Simulation summary

calcium metavanadate (CaV$_2$O$_6$) (#31), start: r²SCAN, carriers: electrons | G0W0@r2SCAN (remark: or more) | m$_e$* (G0W0, heaviest direction) 50 m_e
vanadium(V) oxide (V$_2$O$_5$) (#129) | G0W0@r2SCAN (remark: or more) | m$_e$* (G0W0, heaviest direction) 50 m_e